Relaxed structures from a DFT study of these cases:
- an S vacancy with added F near the interface of h-BN on monolayer MoS2
- an S vacancy near the interface of h-BN on monolayer MoS2

They can include metastable forms and reference structures, such as a clean host or a free molecule. Learned potentials proposed many of the starting structures, and made any amorphous part.

A periodic cell (B126Mo26N126S51, charge -2, net moment 2 μB), relaxed in r2SCAN+rVV10:
329
Lattice="11.4384 0 0 0 19.8119 0 0 0 16.3476" pbc="T T T"
S 10.982 2.627 1.432
S 8.764 0.321 1.477
S 5.698 1.104 1.517
S 2.641 1.869 1.472
S 7.887 3.402 1.465
S 4.829 4.157 1.503
S 1.757 4.921 1.472
S 10.088 5.691 1.473
S 7.009 6.447 1.513
S 3.928 7.202 1.526
S 0.847 7.959 1.534
S 9.207 8.723 1.537
S 6.121 9.486 1.546
S 1.285 16.337 1.547
S 9.642 17.087 1.534
S 6.566 17.864 1.539
S 3.492 18.628 1.536
S 0.413 19.367 1.482
S 3.039 10.247 1.553
S 11.399 11.005 1.555
S 8.322 11.765 1.558
S 5.239 12.533 1.561
S 2.159 13.296 1.562
S 10.52 14.047 1.556
S 7.441 14.811 1.556
S 4.363 15.582 1.558
Mo 0.85 1.37 2.969
Mo 9.234 2.126 2.965
Mo 3.059 3.643 3.042
Mo 11.415 4.388 2.968
Mo 8.343 5.161 3.042
Mo 3.93 0.61 3.065
Mo 6.153 2.889 3.053
Mo 5.256 5.927 3.069
Mo 2.168 6.673 3.069
Mo 10.527 7.433 3.073
Mo 7.446 8.208 3.087
Mo 4.362 8.967 3.098
Mo 1.281 9.728 3.102
Mo 9.641 10.489 3.107
Mo 6.56 11.257 3.111
Mo 3.479 12.022 3.114
Mo 0.399 12.781 3.114
Mo 8.761 13.543 3.112
Mo 5.682 14.311 3.114
Mo 2.6 15.078 3.112
Mo 10.961 15.832 3.101
Mo 7.886 16.596 3.098
Mo 4.809 17.368 3.099
Mo 1.721 18.133 3.08
Mo 10.091 18.892 3.056
Mo 7.022 19.657 3.071
S 8.831 0.413 4.595
S 5.697 1.126 4.618
S 2.543 1.894 4.591
S 7.977 3.372 4.586
S 4.82 4.141 4.609
S 1.683 4.842 4.591
S 10.118 5.581 4.593
S 7.024 6.409 4.618
S 3.922 7.167 4.636
S 0.843 7.924 4.635
S 9.21 8.687 4.646
S 9.649 17.131 4.636
S 6.579 17.894 4.645
S 3.481 18.659 4.634
S 0.388 19.485 4.6
S 6.125 9.463 4.654
S 3.039 10.229 4.66
S 11.399 10.993 4.662
S 8.324 11.758 4.665
S 5.242 12.53 4.668
S 2.158 13.298 4.668
S 10.52 14.059 4.664
S 7.446 14.826 4.663
S 4.364 15.597 4.662
S 1.277 16.369 4.654
B 5.311 0.434 7.942
N 4.221 1.377 7.933
B 4.493 2.792 7.914
B 2.041 3.264 7.934
N 5.856 3.263 7.923
N 3.403 3.736 7.913
B 11.029 3.735 7.945
N 0.952 4.207 7.943
B 8.579 4.206 7.947
B 6.128 4.679 7.917
B 3.676 5.151 7.913
N 7.489 5.151 7.934
B 1.225 5.622 7.926
N 5.038 5.624 7.921
N 2.587 6.095 7.933
B 10.212 6.093 7.928
N 0.136 6.566 7.932
B 7.761 6.566 7.938
N 9.122 7.038 7.938
B 0.409 7.98 7.949
B 3.676 18.36 7.949
N 5.038 18.83 7.949
N 9.124 0.434 8.025
B 2.858 0.907 7.95
N 6.673 0.905 7.971
B 0.408 1.378 7.981
N 1.769 1.849 7.97
B 9.395 1.849 7.986
B 6.946 2.32 7.953
N 10.757 2.32 7.965
N 8.306 2.791 7.98
N 9.939 4.678 7.951
B 5.31 7.038 7.961
B 2.86 7.509 7.97
N 6.672 7.511 7.973
N 4.221 7.982 8.006
N 1.771 8.453 7.99
B 9.395 8.453 7.951
B 6.943 8.925 8.007
N 10.757 8.925 7.957
N 8.305 9.397 7.992
B 2.043 9.867 8.025
B 11.03 10.339 7.976
N 0.954 10.811 8.013
B 8.577 10.811 7.997
N 9.939 11.283 7.979
N 7.487 11.755 8.035
B 1.226 12.225 8.011
B 10.212 12.698 7.969
N 0.136 13.169 7.976
B 7.76 13.169 8.003
B 5.309 13.64 8.04
N 9.122 13.641 7.97
B 2.859 14.112 8.014
N 6.67 14.112 8.014
B 0.408 14.585 7.967
N 4.22 14.584 8.02
N 1.77 15.056 7.983
B 9.395 15.057 7.961
B 6.944 15.528 7.979
N 10.757 15.529 7.962
B 4.493 16 7.975
N 8.306 16 7.973
B 2.041 16.473 7.97
N 5.855 16.471 7.971
N 3.403 16.943 7.963
B 11.03 16.945 7.982
N 0.953 17.416 7.987
B 8.579 17.417 7.986
B 6.128 17.888 7.96
N 9.941 17.888 8.01
N 7.49 18.359 7.99
B 1.224 18.833 7.988
N 2.586 19.303 7.969
B 10.213 19.304 8.017
N 0.136 19.775 8.021
B 7.763 19.775 7.992
B 4.493 9.396 8.051
N 5.854 9.868 8.066
N 3.404 10.339 8.078
B 6.126 11.283 8.065
B 3.676 11.754 8.075
N 5.037 12.226 8.087
N 2.587 12.697 8.05
N 5.311 0.435 11.232
B 9.124 0.435 11.224
N 2.86 0.907 11.225
B 6.673 0.907 11.227
N 0.409 1.379 11.214
B 4.222 1.379 11.226
B 1.771 1.85 11.217
N 9.396 1.85 11.212
N 6.945 2.322 11.219
B 10.758 2.322 11.211
N 4.494 2.794 11.221
B 8.307 2.793 11.214
N 2.043 3.266 11.214
B 5.856 3.265 11.221
B 3.405 3.737 11.22
N 11.031 3.737 11.208
B 0.954 4.209 11.214
N 8.579 4.209 11.215
N 6.128 4.68 11.223
B 9.941 4.68 11.215
N 3.677 5.152 11.225
B 7.49 5.152 11.224
N 1.226 5.624 11.223
B 5.039 5.624 11.23
B 2.588 6.095 11.23
N 10.214 6.096 11.226
B 0.137 6.567 11.231
N 7.763 6.567 11.234
N 5.311 7.039 11.241
B 9.124 7.038 11.236
N 2.86 7.511 11.243
B 6.673 7.51 11.244
N 0.409 7.983 11.246
B 4.222 7.982 11.249
B 9.941 17.889 11.248
N 3.677 18.36 11.248
B 7.49 18.361 11.246
N 1.227 18.832 11.238
B 5.039 18.832 11.244
B 2.588 19.304 11.236
N 10.214 19.303 11.231
B 0.137 19.776 11.227
N 7.762 19.775 11.231
B 1.771 8.454 11.251
N 9.397 8.454 11.25
N 6.946 8.926 11.256
B 10.758 8.925 11.255
N 4.495 9.398 11.261
B 8.307 9.397 11.259
N 2.043 9.869 11.264
B 5.856 9.869 11.264
B 3.405 10.341 11.267
N 11.03 10.341 11.267
B 0.954 10.813 11.27
N 8.58 10.813 11.27
N 6.129 11.285 11.273
B 9.941 11.284 11.272
N 3.677 11.756 11.275
B 7.49 11.756 11.274
N 1.226 12.228 11.276
B 5.039 12.228 11.276
B 2.588 12.7 11.277
N 10.214 12.7 11.277
B 0.137 13.172 11.277
N 7.763 13.172 11.277
N 5.312 13.644 11.277
B 9.124 13.643 11.276
N 2.861 14.115 11.277
B 6.673 14.115 11.276
N 0.409 14.587 11.274
B 4.222 14.587 11.275
B 1.771 15.059 11.272
N 9.397 15.058 11.272
N 6.946 15.53 11.271
B 10.758 15.531 11.269
N 4.495 16.002 11.268
B 8.307 16.002 11.266
N 2.043 16.473 11.263
B 5.856 16.474 11.264
B 3.405 16.946 11.26
N 11.031 16.945 11.258
B 0.954 17.417 11.253
N 8.579 17.417 11.254
N 6.128 17.889 11.253
N 9.126 0.437 14.413
B 0.41 1.382 14.424
B 9.399 1.852 14.412
N 10.759 2.324 14.388
N 8.309 2.795 14.438
B 11.031 3.737 14.45
B 10.215 19.308 14.445
N 0.138 19.778 14.427
B 5.314 0.439 14.528
B 2.861 0.911 14.504
N 6.676 0.909 14.486
N 4.223 1.381 14.52
N 1.771 1.853 14.457
B 6.948 2.324 14.486
B 4.496 2.796 14.53
B 2.043 3.267 14.492
N 5.858 3.267 14.52
N 3.406 3.739 14.525
N 0.954 4.21 14.477
B 8.581 4.209 14.48
B 6.131 4.682 14.531
N 9.942 4.681 14.471
B 3.679 5.154 14.537
N 7.492 5.154 14.513
B 1.227 5.624 14.519
N 5.041 5.627 14.536
N 2.59 6.098 14.523
B 10.214 6.096 14.524
N 0.138 6.569 14.53
B 7.764 6.569 14.528
B 5.313 7.041 14.517
N 9.125 7.041 14.534
B 2.862 7.512 14.514
N 6.674 7.514 14.511
B 0.411 7.983 14.543
N 4.224 7.986 14.489
N 1.773 8.457 14.513
B 9.397 8.455 14.549
B 6.946 8.928 14.504
B 4.496 9.4 14.471
N 8.308 9.4 14.527
B 2.046 9.871 14.506
N 5.857 9.873 14.464
N 3.407 10.343 14.463
N 0.956 10.814 14.533
B 8.579 10.815 14.544
B 6.129 11.287 14.484
B 3.678 11.758 14.48
N 7.49 11.759 14.518
B 1.228 12.229 14.546
N 5.04 12.23 14.472
N 2.589 12.701 14.51
B 5.311 13.645 14.518
B 2.861 14.116 14.541
N 6.673 14.117 14.542
N 4.223 14.588 14.534
B 11.032 16.95 14.543
N 0.955 17.421 14.53
B 8.582 17.421 14.532
N 9.943 17.892 14.496
N 7.493 18.363 14.512
B 1.226 18.837 14.496
N 5.041 18.835 14.547
N 2.588 19.307 14.513
B 7.766 19.779 14.475
N 10.76 8.928 14.555
B 11.032 10.342 14.561
N 9.942 11.286 14.57
B 10.214 12.701 14.588
N 0.139 13.173 14.583
B 7.762 13.173 14.554
N 9.124 13.645 14.588
B 0.41 14.589 14.585
N 1.772 15.06 14.566
B 9.397 15.062 14.588
B 6.946 15.533 14.566
N 10.76 15.533 14.583
B 4.495 16.004 14.564
N 8.308 16.005 14.568
B 2.044 16.477 14.562
N 5.857 16.476 14.564
N 3.406 16.948 14.564
B 6.131 17.892 14.552
B 3.678 18.365 14.553

A periodic cell (B126Mo26N126S51), relaxed in HSE06+D3(BJ):
329
Lattice="11.4384 0 0 0 19.8119 0 0 0 16.3476" pbc="T T T"
S 2.365 5.944 1.545
S 10.724 6.713 1.535
S 7.652 7.467 1.537
S 4.574 8.239 1.537
S 1.491 9.01 1.53
S 9.847 9.773 1.528
S 6.77 10.535 1.53
S 3.691 11.303 1.528
S 0.61 12.069 1.527
S 8.968 12.836 1.532
S 5.891 13.601 1.532
S 2.809 14.362 1.527
S 11.164 15.137 1.532
S 5.017 16.66 1.534
S 1.923 17.415 1.531
S 4.12 19.695 1.541
S 0.973 0.661 1.57
S 6.396 2.14 1.577
S 3.233 2.902 1.566
S 0.117 3.616 1.573
S 8.541 4.357 1.572
S 5.465 5.172 1.565
S 8.095 15.916 1.552
S 10.26 18.247 1.567
S 7.262 18.985 1.57
Mo 10.689 0.168 3.132
Mo 7.697 0.905 3.134
Mo 4.574 1.64 3.086
Mo 1.46 2.399 3.109
Mo 9.833 3.118 3.134
Mo 6.79 3.907 3.112
Mo 3.687 4.684 3.086
Mo 0.596 5.444 3.076
Mo 8.973 6.2 3.074
Mo 5.894 6.971 3.075
Mo 2.808 7.737 3.067
Mo 11.166 8.502 3.061
Mo 8.09 9.26 3.062
Mo 5.01 10.028 3.061
Mo 1.929 10.795 3.058
Mo 10.288 11.557 3.059
Mo 7.208 12.32 3.062
Mo 4.128 13.086 3.059
Mo 1.048 13.854 3.058
Mo 9.409 14.618 3.068
Mo 6.328 15.382 3.069
Mo 3.249 16.142 3.061
Mo 0.167 16.915 3.07
Mo 8.535 17.693 3.103
Mo 5.451 18.435 3.074
Mo 2.353 19.183 3.074
S 1.027 0.613 4.64
S 6.336 2.126 4.645
S 3.248 2.907 4.622
S 0.139 3.684 4.64
S 8.555 4.432 4.641
S 5.452 5.199 4.619
S 2.36 5.964 4.606
S 10.725 6.729 4.6
S 7.656 7.485 4.601
S 4.57 8.252 4.598
S 1.488 9.018 4.593
S 9.849 9.776 4.592
S 6.77 10.536 4.592
S 3.689 11.305 4.59
S 0.611 12.069 4.589
S 8.97 12.828 4.593
S 5.885 13.592 4.593
S 2.808 14.358 4.59
S 11.173 15.125 4.596
S 8.088 15.884 4.608
S 5.004 16.65 4.599
S 1.929 17.403 4.598
S 10.307 18.187 4.637
S 7.197 18.954 4.638
S 4.119 19.68 4.608
S 9.406 1.395 4.673
B 5.118 0.112 7.913
N 8.93 0.111 7.927
B 2.667 0.585 7.918
N 6.48 0.584 7.917
B 0.217 1.056 7.93
N 4.029 1.057 7.925
N 1.578 1.528 7.944
B 9.204 1.527 7.919
B 6.752 2 7.921
N 10.566 1.999 7.934
N 8.114 2.471 7.914
N 5.662 2.944 7.946
B 8.386 3.886 7.917
B 5.934 4.359 7.948
N 9.749 4.357 7.93
N 7.296 4.83 7.918
B 10.021 5.772 7.922
B 7.569 6.245 7.901
N 11.383 6.244 7.949
B 5.117 6.716 7.943
N 8.931 6.715 7.888
N 6.479 7.188 7.901
B 0.216 7.659 7.922
N 4.028 7.659 7.943
N 1.578 8.13 7.931
B 9.204 8.131 7.876
B 6.752 8.603 7.88
N 10.566 8.602 7.883
B 4.3 9.074 7.899
N 8.114 9.075 7.865
B 1.85 9.545 7.893
N 5.662 9.546 7.88
N 3.211 10.017 7.882
B 10.837 10.018 7.881
N 0.76 10.49 7.877
B 8.387 10.491 7.887
B 5.936 10.962 7.888
N 9.748 10.963 7.893
B 3.484 11.433 7.871
N 7.298 11.434 7.907
B 1.032 11.906 7.879
N 4.847 11.905 7.886
N 2.395 12.377 7.867
B 10.02 12.378 7.925
B 7.57 12.849 7.947
N 11.381 12.85 7.911
B 5.12 13.32 7.911
B 2.667 13.792 7.88
B 0.215 14.264 7.922
N 4.03 14.264 7.896
N 1.577 14.736 7.893
B 4.302 15.678 7.907
N 5.664 16.149 7.944
B 1.849 16.151 7.892
N 3.212 16.622 7.884
B 10.836 16.622 7.947
N 0.759 17.094 7.907
B 5.935 17.564 7.935
B 3.484 18.037 7.889
B 1.032 18.509 7.901
N 4.846 18.508 7.903
N 2.395 18.981 7.887
B 10.02 18.98 7.934
B 7.569 19.451 7.931
N 11.382 19.452 7.915
B 4.301 2.472 7.957
B 1.851 2.943 7.98
N 3.212 3.415 7.996
B 10.839 3.414 7.95
N 0.762 3.886 7.987
B 3.484 4.83 8
B 1.034 5.301 7.986
N 4.845 5.302 7.978
N 2.395 5.773 8.004
B 2.667 7.187 7.963
N 8.931 13.321 7.967
N 6.481 13.792 7.956
B 9.203 14.735 7.983
B 6.753 15.206 7.971
N 10.564 15.207 7.963
N 8.114 15.678 7.998
B 8.386 17.093 7.976
N 9.747 17.565 7.961
N 7.297 18.036 7.955
B 4.027 7.658 11.25
B 1.576 8.13 11.248
N 9.202 8.13 11.248
N 6.751 8.602 11.246
B 10.564 8.601 11.246
N 4.3 9.073 11.243
B 8.112 9.073 11.244
N 1.849 9.545 11.241
B 5.661 9.545 11.242
B 3.21 10.017 11.24
N 10.836 10.017 11.24
B 0.759 10.488 11.24
N 8.385 10.488 11.24
N 5.934 10.96 11.239
B 9.747 10.96 11.239
N 3.483 11.432 11.238
B 7.295 11.432 11.239
N 1.032 11.903 11.238
B 4.844 11.904 11.239
B 2.393 12.375 11.239
N 10.019 12.375 11.239
N 7.568 12.847 11.24
B 11.381 12.847 11.24
N 5.116 13.319 11.241
B 8.929 13.319 11.242
N 2.666 13.79 11.242
B 6.478 13.79 11.243
N 0.215 14.262 11.245
B 4.027 14.262 11.244
B 1.576 14.734 11.246
N 9.202 14.734 11.248
N 6.751 15.206 11.25
N 5.117 0.111 11.274
B 8.93 0.111 11.279
N 2.666 0.582 11.274
B 6.479 0.582 11.277
N 0.214 1.054 11.279
B 4.027 1.054 11.274
B 1.576 1.526 11.276
N 9.202 1.526 11.283
N 6.751 1.997 11.279
B 10.563 1.998 11.28
N 4.3 2.469 11.274
B 8.112 2.469 11.28
N 1.848 2.941 11.274
B 5.661 2.941 11.275
B 3.21 3.413 11.271
N 10.836 3.413 11.277
B 0.759 3.884 11.272
N 8.385 3.884 11.275
N 5.934 4.356 11.27
B 9.746 4.356 11.272
N 3.483 4.828 11.265
B 7.295 4.828 11.269
N 1.031 5.3 11.264
B 4.844 5.3 11.263
B 2.393 5.771 11.261
N 10.019 5.771 11.263
N 7.568 6.243 11.26
B 11.381 6.243 11.259
N 5.117 6.715 11.255
B 8.929 6.715 11.257
N 2.666 7.187 11.252
B 6.478 7.186 11.254
N 0.214 7.658 11.25
B 10.564 15.205 11.251
N 4.299 15.677 11.251
B 8.112 15.677 11.254
N 1.849 16.149 11.254
B 5.661 16.149 11.255
B 3.21 16.62 11.256
N 10.836 16.621 11.259
B 0.759 17.092 11.261
N 8.385 17.093 11.263
N 5.934 17.564 11.263
B 9.746 17.564 11.266
N 3.483 18.036 11.264
B 7.295 18.036 11.268
N 1.032 18.508 11.269
B 4.844 18.507 11.267
B 2.393 18.979 11.269
N 10.019 18.979 11.275
N 7.568 19.451 11.277
B 11.38 19.451 11.275
N 3.208 3.411 14.547
B 3.48 4.825 14.53
B 1.03 5.296 14.541
N 4.841 5.297 14.55
N 2.391 5.768 14.511
B 2.663 7.183 14.534
N 4.024 7.655 14.55
B 10.016 12.374 14.55
B 7.566 12.845 14.53
N 8.927 13.317 14.512
N 6.477 13.788 14.524
B 9.199 14.732 14.511
B 6.749 15.202 14.525
N 10.56 15.203 14.531
N 8.11 15.674 14.51
B 5.114 0.108 14.633
B 2.664 0.58 14.625
N 6.476 0.579 14.65
B 0.213 1.051 14.646
N 4.025 1.052 14.617
N 1.575 1.524 14.615
B 4.297 2.468 14.59
B 1.847 2.939 14.574
N 5.658 2.939 14.612
B 10.835 3.41 14.623
N 0.758 3.881 14.568
B 8.383 3.882 14.649
B 5.93 4.354 14.597
N 9.745 4.353 14.629
N 7.292 4.826 14.626
B 10.018 5.769 14.605
B 7.565 6.241 14.619
N 11.379 6.239 14.562
B 5.113 6.712 14.565
N 8.928 6.712 14.623
N 6.475 7.184 14.602
B 0.213 7.654 14.571
N 1.574 8.126 14.554
B 9.2 8.127 14.616
B 6.748 8.599 14.608
N 10.562 8.598 14.601
B 4.297 9.069 14.582
N 8.11 9.071 14.619
B 1.846 9.541 14.584
N 5.659 9.542 14.599
N 3.208 10.013 14.593
B 10.833 10.014 14.595
N 0.757 10.486 14.597
B 8.383 10.487 14.589
B 5.932 10.958 14.586
N 9.744 10.959 14.581
B 3.481 11.429 14.601
N 7.294 11.43 14.567
B 1.029 11.901 14.593
N 4.843 11.901 14.586
N 2.391 12.373 14.605
N 11.378 12.845 14.563
B 5.116 13.316 14.565
B 2.663 13.788 14.597
B 0.211 14.26 14.56
N 4.026 14.259 14.584
N 1.573 14.731 14.591
B 4.298 15.674 14.587
B 1.846 16.146 14.607
N 5.66 16.145 14.559
N 3.208 16.617 14.618
B 10.832 16.617 14.57
N 0.756 17.089 14.608
B 8.382 17.088 14.559
B 5.932 17.56 14.591
N 9.743 17.561 14.582
B 3.481 18.032 14.63
N 7.293 18.032 14.593
B 1.029 18.504 14.633
N 4.843 18.504 14.626
N 2.391 18.977 14.643
B 10.016 18.975 14.635
B 7.565 19.447 14.642
N 11.378 19.448 14.645
N 8.927 0.107 14.668
B 9.2 1.523 14.677
B 6.748 1.996 14.651
N 10.562 1.995 14.665
N 8.11 2.467 14.673

A periodic cell (B126Mo26N126S51, charge -1, net moment 1 μB), relaxed in HSE06+D3(BJ):
329
Lattice="11.4384 0 0 0 19.8119 0 0 0 16.3476" pbc="T T T"
S 2.097 5.033 1.543
S 10.458 5.797 1.535
S 7.385 6.554 1.536
S 4.302 7.327 1.534
S 1.219 8.095 1.527
S 9.578 8.86 1.525
S 6.504 9.622 1.526
S 3.423 10.392 1.525
S 0.34 11.161 1.524
S 8.702 11.924 1.525
S 5.628 12.689 1.528
S 2.547 13.457 1.529
S 10.901 14.228 1.533
S 7.831 14.992 1.544
S 4.757 15.753 1.54
S 1.665 16.512 1.548
S 6.118 1.251 1.579
S 2.981 2.006 1.569
S 11.301 2.703 1.572
S 8.276 3.447 1.572
S 5.194 4.275 1.562
S 10.023 17.34 1.585
S 6.99 18.093 1.589
S 3.87 18.794 1.56
S 0.744 19.567 1.574
Mo 4.313 0.751 3.101
Mo 1.217 1.501 3.112
Mo 9.574 2.208 3.136
Mo 6.515 3.017 3.112
Mo 3.423 3.787 3.088
Mo 0.333 4.534 3.077
Mo 8.707 5.29 3.074
Mo 5.623 6.068 3.073
Mo 2.537 6.827 3.065
Mo 10.897 7.59 3.058
Mo 7.822 8.349 3.058
Mo 4.74 9.117 3.058
Mo 1.659 9.884 3.055
Mo 10.019 10.646 3.054
Mo 6.944 11.407 3.056
Mo 3.865 12.174 3.056
Mo 0.782 12.941 3.057
Mo 9.144 13.7 3.063
Mo 6.068 14.464 3.066
Mo 2.991 15.229 3.066
Mo 11.345 15.995 3.082
Mo 8.272 16.764 3.091
Mo 5.195 17.52 3.088
Mo 2.109 18.281 3.091
Mo 7.377 0.023 3.178
Mo 10.498 19.063 3.175
S 2.987 2.02 4.631
S 11.328 2.776 4.641
S 8.286 3.529 4.64
S 5.182 4.306 4.621
S 2.092 5.058 4.607
S 10.46 5.816 4.597
S 7.389 6.575 4.598
S 4.298 7.343 4.596
S 1.216 8.105 4.59
S 9.579 8.865 4.588
S 6.504 9.625 4.587
S 3.421 10.393 4.586
S 0.339 11.158 4.585
S 8.702 11.915 4.589
S 5.626 12.679 4.589
S 2.546 13.446 4.589
S 10.904 14.204 4.597
S 7.826 14.964 4.601
S 4.749 15.729 4.603
S 1.672 16.489 4.605
S 10.029 17.239 4.645
S 6.944 18.003 4.649
S 3.873 18.776 4.62
S 9.148 0.476 4.674
S 6.044 1.262 4.674
S 0.818 19.533 4.669
B 2.746 0.86 7.918
N 4.109 1.331 7.926
N 1.656 1.804 7.921
B 4.381 2.746 7.912
B 1.929 3.218 7.901
N 5.742 3.218 7.93
N 3.291 3.691 7.894
B 10.916 3.689 7.925
N 0.839 4.162 7.904
B 8.465 4.16 7.924
B 6.014 4.633 7.908
N 9.826 4.633 7.91
B 3.563 5.106 7.905
N 7.375 5.105 7.902
B 1.113 5.577 7.907
N 4.925 5.578 7.91
B 10.1 6.048 7.89
N 2.474 6.05 7.923
N 0.023 6.521 7.907
B 7.648 6.52 7.885
B 5.196 6.993 7.923
N 9.01 6.992 7.878
N 6.558 7.465 7.904
B 0.296 7.936 7.926
B 9.283 8.408 7.883
B 6.83 8.88 7.904
N 10.645 8.879 7.91
N 8.192 9.351 7.883
N 5.741 9.823 7.939
B 10.917 10.294 7.914
B 8.465 10.766 7.877
B 6.013 11.238 7.916
N 9.828 11.237 7.883
N 7.375 11.71 7.88
B 1.112 12.181 7.931
N 4.923 12.181 7.931
N 2.473 12.652 7.941
B 10.1 12.653 7.88
N 0.023 13.124 7.899
B 7.648 13.126 7.873
B 5.196 13.597 7.9
N 9.01 13.597 7.869
B 2.745 14.068 7.904
N 6.558 14.069 7.885
B 0.294 14.541 7.893
N 4.107 14.54 7.897
N 1.656 15.012 7.893
B 9.282 15.014 7.897
B 6.832 15.485 7.906
N 10.644 15.485 7.907
B 4.381 15.956 7.894
N 8.194 15.957 7.929
B 1.928 16.428 7.892
N 5.743 16.428 7.92
N 3.291 16.899 7.893
B 10.915 16.901 7.937
N 0.839 17.372 7.923
B 3.564 18.315 7.912
B 1.111 18.787 7.938
N 4.926 18.785 7.947
N 2.474 19.258 7.921
B 5.199 0.388 7.957
N 9.01 0.389 8.045
N 6.559 0.86 8.004
B 0.294 1.332 7.958
B 9.281 1.803 8.001
B 6.831 2.274 7.971
N 10.643 2.275 7.973
N 8.192 2.746 7.98
B 2.746 7.465 7.953
N 4.108 7.937 7.963
N 1.657 8.408 7.968
B 4.379 9.352 7.966
B 1.929 9.823 7.974
N 3.29 10.295 7.988
N 0.84 10.765 7.953
B 3.562 11.709 7.955
B 8.466 17.372 7.978
B 6.016 17.843 7.955
N 9.827 17.843 7.995
N 7.377 18.314 8.008
B 10.098 19.258 8.011
N 0.021 19.73 7.984
B 7.649 19.729 8.023
N 5.197 6.992 11.249
B 9.009 6.992 11.25
N 2.745 7.464 11.246
B 6.558 7.464 11.247
N 0.294 7.936 11.244
B 4.107 7.936 11.245
B 1.656 8.408 11.243
N 9.281 8.408 11.243
N 6.831 8.879 11.242
B 10.643 8.879 11.242
N 4.38 9.351 11.24
B 8.192 9.351 11.241
N 1.928 9.823 11.239
B 5.741 9.823 11.24
B 3.29 10.295 11.239
N 10.915 10.295 11.239
B 0.839 10.766 11.239
N 8.464 10.766 11.239
N 6.014 11.238 11.239
B 9.826 11.238 11.24
N 3.562 11.71 11.24
B 7.375 11.71 11.241
N 1.111 12.182 11.241
B 4.924 12.182 11.241
B 2.473 12.653 11.242
N 10.098 12.653 11.243
B 0.022 13.125 11.244
N 7.648 13.125 11.244
N 5.197 13.597 11.245
B 9.009 13.597 11.247
N 2.745 14.068 11.247
B 6.558 14.069 11.249
B 4.107 14.54 11.25
N 5.196 0.388 11.276
B 9.009 0.388 11.281
N 2.745 0.86 11.274
B 6.558 0.86 11.279
N 0.294 1.332 11.277
B 4.107 1.332 11.274
B 1.656 1.803 11.274
N 9.282 1.804 11.281
N 6.83 2.275 11.277
B 10.643 2.275 11.277
N 4.379 2.747 11.271
B 8.192 2.747 11.276
N 1.928 3.219 11.268
B 5.741 3.219 11.27
B 3.29 3.69 11.266
N 10.916 3.691 11.27
B 0.839 4.162 11.265
N 8.465 4.162 11.268
N 6.013 4.634 11.263
B 9.826 4.634 11.264
N 3.562 5.105 11.258
B 7.375 5.105 11.261
N 1.111 5.577 11.256
B 4.924 5.577 11.256
B 2.473 6.049 11.253
N 10.098 6.049 11.255
B 0.022 6.521 11.252
N 7.648 6.521 11.252
N 0.294 14.54 11.251
B 1.656 15.012 11.253
N 9.282 15.011 11.255
N 6.83 15.483 11.257
B 10.643 15.483 11.257
N 4.379 15.955 11.258
B 8.192 15.955 11.261
N 1.928 16.427 11.261
B 5.741 16.427 11.262
B 3.29 16.898 11.263
N 10.916 16.898 11.267
B 0.839 17.37 11.267
N 8.464 17.37 11.271
N 6.013 17.842 11.271
B 9.826 17.842 11.273
N 3.562 18.313 11.27
B 7.375 18.314 11.275
N 1.111 18.785 11.274
B 4.924 18.785 11.273
B 2.473 19.257 11.273
N 10.099 19.257 11.28
B 0.022 19.729 11.278
N 7.647 19.729 11.281
B 2.745 7.464 14.538
N 4.106 7.937 14.524
N 1.656 8.407 14.512
B 4.378 9.351 14.511
B 1.928 9.822 14.5
N 5.739 9.823 14.536
N 3.289 10.294 14.484
N 0.839 10.765 14.518
B 3.561 11.708 14.52
B 1.111 12.18 14.547
N 4.922 12.18 14.545
N 2.472 12.651 14.538
B 5.197 0.388 14.598
N 9.008 0.388 14.586
B 2.745 0.86 14.631
N 6.558 0.859 14.569
B 0.293 1.331 14.603
N 4.107 1.331 14.623
N 1.654 1.803 14.628
B 9.28 1.803 14.587
B 6.83 2.274 14.589
N 10.642 2.275 14.59
B 4.379 2.746 14.629
N 8.191 2.746 14.58
B 1.927 3.218 14.636
N 5.741 3.218 14.611
N 3.29 3.691 14.638
B 10.914 3.689 14.612
N 0.838 4.162 14.624
B 8.463 4.16 14.608
B 6.012 4.633 14.617
N 9.825 4.633 14.614
B 3.562 5.106 14.613
N 7.374 5.105 14.615
B 1.111 5.577 14.603
N 4.923 5.578 14.605
B 10.098 6.048 14.615
N 2.473 6.05 14.583
N 0.022 6.521 14.591
B 7.646 6.521 14.616
B 5.195 6.993 14.575
N 9.009 6.992 14.615
N 6.556 7.465 14.587
B 0.295 7.936 14.558
B 9.281 8.407 14.599
B 6.829 8.88 14.576
N 10.644 8.879 14.566
N 8.191 9.351 14.593
B 10.916 10.293 14.559
B 8.464 10.766 14.597
B 6.011 11.237 14.559
N 9.826 11.236 14.59
N 7.373 11.709 14.595
B 10.098 12.652 14.601
N 0.022 13.123 14.585
B 7.646 13.124 14.61
B 5.195 13.595 14.587
N 9.009 13.596 14.617
B 2.744 14.066 14.587
N 6.557 14.067 14.606
B 0.293 14.539 14.604
N 4.106 14.538 14.598
N 1.655 15.01 14.608
B 9.281 15.012 14.605
B 6.83 15.483 14.601
N 10.643 15.483 14.601
B 4.379 15.954 14.617
N 8.192 15.955 14.586
B 1.927 16.427 14.624
N 5.742 16.426 14.598
N 3.29 16.898 14.627
B 10.915 16.899 14.593
N 0.838 17.371 14.607
B 8.464 17.371 14.567
B 6.014 17.842 14.585
N 9.826 17.842 14.562
B 3.563 18.314 14.624
N 7.375 18.313 14.554
B 1.11 18.786 14.609
N 4.925 18.785 14.597
N 2.472 19.257 14.623
B 10.098 19.257 14.578
N 0.02 19.729 14.583
B 7.647 19.728 14.57
